Formula	Case	Theory	Remark	Result
gas-phase reaction Rh(MeCp)(C2H4)2 → Rh(C2H4)2 + MeCp	-	a collision-limit estimate on ωB97M(2)//PBE0-D3(BJ)	not checked against measurements; far from the other functionals	log10 of an upper bound on the high-pressure rate constant in s⁻¹ (200 °C) -21.6; log10 of an upper bound on the high-pressure rate constant in s⁻¹ (300 °C) -14.3; log10 of an upper bound on the high-pressure rate constant in s⁻¹ (400 °C) -9.1
beta-Si3N4	hydrogen-hydrogen pair (H_i–H_i), charge -1, spin 1/2, about Cs symmetry, nucleus: Si with 4 N at 1.71 to 1.73 Å, 3.13 Å from the atom with the most spin, mean of 2 alike	PBEsol on HSE06 geometries	this charge is never the stable one; the isotropic part lacks core polarization	isotropic ²⁹Si hyperfine coupling a -104 MHz; axial ²⁹Si hyperfine coupling b (A∥ = a + 2b) -3.69 MHz